Computed values

We ran RPBE on KTlCl2 in P-3m1 and found that its electron effective mass m* is 0.53 mₑ. We ran DFT-r2SCAN on Pb3SnZr2O9 in Cmmm (remark: doubtful) and found that its electron effective mass m* is 0.33 mₑ. When orthorhombic W₃MoS₈ in Imm2, no. 44 ((010) in-plane biaxial strain of +2%, no out-of-plane cell relaxation) is calculated with GFN1-xTB (tight binding), the electron effective mass m* is 0.70 mₑ. When orthorhombic Cs₂Sn₂Cl₃Br₃ in Pmmm, no. 47 is calculated with DFT-r2SCAN, the electron effective mass m* is 0.15 mₑ.